DFT results

| Formula | Symmetry | Case | Theory | Result |
|---|---|---|---|---|
| diamond (C) | - | substitutional Mn atom, charge +1, spin 1, about C3v symmetry, nucleus: C with 4 C at 1.51 to 1.55 Å, 2.56 Å from the atom with the most spin, mean of 12 alike | PBEsol on HSE06 geometries | carbon-13 contact hyperfine coupling 11.3 MHz; anisotropic ¹³C HFC A$_{aniso}$ (A∥ = A$_{iso}$ + 2A_aniso) 1.80 MHz; Voronoi atomic spin population ρ 0.016 electrons |
| 4H-SiC | P63mc | B on Si's site next to Ge on Si's site, 4H polytype, charge 0, spin 1/2, on the hexagonal site of Si and the hexagonal site of Si, about C1 symmetry, nucleus: C with 4 Si at 1.88 to 1.89 Å, 2.96 Å from the atom with the most spin | hybrid DFT (HSE06) | carbon-13 contact hyperfine coupling 13.3 MHz; anisotropic ¹³C HFC A$_{aniso}$ (A∥ = A$_{iso}$ + 2A_aniso) 4.69 MHz; Voronoi atomic spin population ρ 0.042 electrons; s-orbital spin population in the atom's PAW sphere 0.003 electrons; p-orbital spin population in the atom's PAW sphere 0.025 electrons |